{"compound": "Sr2Pd6Ga", "space_group": "C2/m", "method": "r2SCAN", "mean distance from Sr to its 17 nearest neighbours [Å]": 3.362}